According to DFT-PBEsol, ZnSiP2 (Pna21) has an E$_{form}$ of -0.3 eV per atom. In experiments on ZnSiP2 (I-42d), the formation enthalpy is -123.9 kJ/mol.

At the sX-LDA level, Bi2In2Te3S3 (Pm) shows a calculated direct gap E$_g$,dir of 0.888 eV.